Calculations on CCr3N3Nb (No. 156) with DFT-LDA yield a density of electronic states g(E) within roughly 0.2 eV on either side of the Fermi level of 0.455 states/eV per atom. With r²SCAN, we obtain for AsGaIn4Sb4 (No. 160) (+0.5% uniaxial strain along [0001]) a unit-cell parameter a of 4.520 Å, a lattice parameter c of 55.74 Å, a density ρ of 5.511 g cm⁻³, an avg. NN distance r_NN of 2.748 Å, a shortest In–neighbor distance in the first coordination shell of 2.655 Å and a maximum distance from In to its first-shell neighbors of 2.836 Å.